Within HSE06 (relaxed in HSE06), F on O's site in amorphous In-Ga-Zn oxide (In:Ga:Zn = 1:3:2) (at an O site originally bonded to Ga at 1.86 Å, Ga at 1.89 Å, In at 2.19 Å, Fermi level at the conduction band minimum, against ½F2 and ½O2) (remark: a learned potential made the glass; not checked against measurements; one site in one model) is found to have an energy required to form the defect in charge state +1 of -0.19 eV.
The reaction In-O + H2O → In-OH + H-O of one molecule with one In-O bond in amorphous InGaZnO4 (at one 2.27 Å bond picked as typical, with the attacked In bonded to 6 O, and the leaving O to 2 Ga, 1 Zn and 1 In at angles of 95°, 96° and 96° to the bond) was studied in PBE0-D3(BJ) on r2SCAN+rVV10 geometries (remark: not checked against measurements; a learned potential made the glass; other bonds change too; the search is unsure in glasses with a metal), where its E(pre-reaction complex) − E(empty glass) − E(free molecule) equals 0.35 eV.